tantalum iron bismuth antimonide Ta4Fe4BiSb3 (P-43m); rSCAN; ΔE_mix vs. F-43m TaFeSb and F-43m TaFeBi 4.313 meV per atom